formula	symmetry	case	method	remark	result
LaCO	C2/m	-	B3LYP	doubtful: the cell isn't fully relaxed	calculated widest gap near the Fermi level 5.044 eV; calculated gap between filled and empty levels 5.044 eV
Cd4Zn2S3Te3	Cm	-	PET-OMAD-S (machine-learned potential)	-	energy of formation -0.46 eV/atom
Li9SiGe2	Immm	-	optPBE-vdW	-	density of states within about 0.4 eV of the Fermi level 0.343 states/eV per atom; energy of mixing from Li3Ge and Li3Si in the Fm-3m structure 0.098 meV/atom
Pd2CuSn	P4/mmm	lead incorporated on the tin sublattice, 12.5% Pb doping	r2SCAN meta-GGA	-	lattice constant a 4.036 Å; lattice constant c 3.801 Å; mean distance from the doped site to its 12 nearest neighbours 2.837 Å; change in volume per atom 0.785 %
SnP2O6F2	P-3	germanium incorporated on the phosphorus sublattice, substituted fraction x = 1/6	r²SCAN+D3(BJ)	-	lattice constant a 5.048 Å; lattice constant c 6.717 Å; mean distance from the doped site to its 4 nearest neighbours 1.732 Å; change in volume per atom 2.501 %
SiSTe	P21/c	-	HSE06+D3	-	volume 30.4 Å³/atom
LaPd5Ge2	C2/m	-	optB88-vdW	-	density of states within about 0.4 eV of the Fermi level 0.495 states/eV per atom
SbAsO3	P21/c	atomically thin sheet, 3-layer	HSE06+D3	-	cleavage energy 0.25 J/m2